Calculated properties

hexafluoroacetylacetone (enol) adsorbed on amorphous SiO2 with 4.1 OH per nm², coverage 0.69 per nm², intact / ωB97M-V//r2SCAN+rVV10 (remark: the same calculation in r2SCAN+rVV10 missed its lab check; one small patch, and a learned potential made the glass; the surface is metastable, as it has a lower form) / E$_{ads}$ (negative for stable adsorption): -0.91 eV
pyridine adsorbed on Si(111), with one H on each top Si atom, coverage 0.87 per nm², intact / RPA+rSE@PBEsol//r2SCAN+rVV10 (remark: not checked against measurements) / E$_{ads}$ (negative for stable adsorption): -0.29 eV